Ti2P (P-62m): calculated and measured properties

Lattice constant a
- experiment: 6.715 Å (Fe2P type)
- calculated, PBEsol: 6.556 Å
- calculated, r2SCAN: 6.6 Å
- calculated, PBE: 6.62 Å

Lattice constant c
- experiment: 3.462 Å (Fe2P type)
- calculated, PBEsol: 3.465 Å
- calculated, PBE: 3.507 Å
- calculated, r2SCAN: 3.505 Å